{"compound": "MgLi2I4", "space_group": "P-1", "method": "r2SCAN", "energy relative to the Cmmm order [meV/atom]": 28.85}
{"compound": "PtZn2O4", "space_group": "Imma", "system": "Imma configuration, 62% heteroatomic pairs", "method": "SevenNet-0 (machine-learned potential)", "energy relative to the Cmmm order [meV/atom]": 262.3}
{"compound": "RbCsF4", "space_group": "I41/amd", "method": "r²SCAN+SOC", "remark": "doubtful: it includes the strain energy of another functional's geometry", "energy relative to the Cmmm order [meV/atom]": -32.11}
{"compound": "PbNa2I4", "space_group": "P2/m", "method": "HSE06", "energy relative to the Cmmm order [meV/atom]": 38.70}
{"compound": "V3IrRh", "space_group": "Cmcm", "method": "optB88-vdW", "remark": "doubtful: it includes the strain energy of another functional's geometry", "energy relative to the Cmmm order [meV/atom]": -0.541}
{"compound": "PbSnRh6", "space_group": "Cm", "method": "mBEEF", "remark": "doubtful: it includes the strain energy of another functional's geometry", "energy relative to the Cmmm order [meV/atom]": -2.232}
{"compound": "Bi2SnCaO8", "space_group": "Immm", "method": "HSE06", "remark": "doubtful: it includes the strain energy of another functional's geometry", "energy relative to the Cmmm order [meV/atom]": 58.42}
{"compound": "Ca2SiTe4", "space_group": "Imma", "system": "Imma configuration, 62% heteroatomic pairs", "method": "r²SCAN-L", "remark": "doubtful: it includes the strain energy of another functional's geometry", "energy relative to the Cmmm order [meV/atom]": 212.5}
{"compound": "Sc4Te3Se", "space_group": "Pm-3m", "system": "Imma order with 50% unlike pairs", "method": "WC", "remark": "doubtful: it includes the strain energy of another functional's geometry", "energy relative to the Cmmm order [meV/atom]": 55.74}
{"compound": "Sc4GeTe3", "space_group": "Cmmm", "system": "P2/m configuration", "method": "MACE-MPA-0 (machine-learned potential)", "energy relative to the Cmmm order [meV/atom]": 0.000}
{"compound": "Pb4SSeTe2", "space_group": "Imma", "system": "Imma order with 46% unlike pairs", "method": "PET-OMat-S (machine-learned potential)", "energy relative to the Cmmm order [meV/atom]": -36.26}
{"compound": "Y4BSeS2", "space_group": "P2/m", "method": "HSE06", "remark": "doubtful: it includes the strain energy of another functional's geometry", "energy relative to the Cmmm order [meV/atom]": 44.54}
{"compound": "IrY4Te3", "space_group": "I4/mmm", "method": "optB88-vdW", "remark": "doubtful: it includes the strain energy of another functional's geometry", "energy relative to the Cmmm order [meV/atom]": 188.6}
{"compound": "Sc4Bi3Se", "space_group": "Cmmm", "system": "P2/m order", "method": "SevenNet-0 (machine-learned potential)", "energy relative to the Cmmm order [meV/atom]": -0.001}
{"compound": "Bi2TaYO8", "space_group": "Immm", "method": "OFR2", "remark": "doubtful: it includes the strain energy of another functional's geometry", "energy relative to the Cmmm order [meV/atom]": -4.664}
{"compound": "SnCdPb2Te4", "space_group": "P-1", "method": "LDA", "remark": "doubtful: it includes the strain energy of another functional's geometry", "energy relative to the Cmmm order [meV/atom]": -8.515}
{"compound": "MgCd3O4", "space_group": "Cmmm", "system": "Imma order", "method": "r²SCAN+D4", "energy relative to the Cmmm order [meV/atom]": 0.000}
{"compound": "Al2Zn2Ti2Hf", "space_group": "C2/m", "method": "r²SCAN+SOC", "remark": "doubtful: it includes the strain energy of another functional's geometry", "energy relative to the Cmmm order [meV/atom]": 0.603}
{"compound": "TaGaO4", "space_group": "P-421m", "method": "RPA@r²SCAN", "energy relative to the Cmmm order [meV/atom]": 3.591}
{"compound": "Co6FeMn", "space_group": "Pmmm", "method": "r2SCAN", "remark": "doubtful", "energy relative to the Cmmm order [meV/atom]": 0.782}